Cu(111) (clean surface), F atom (bonded to Ga) of intact adsorbed GaF3, at a coverage of 1.14/nm² by r2SCAN+rVV10 → d(F–Ga) 1.74 Å, Δz above the uppermost heavy atom of the adsorbate-free surface 3.6 Å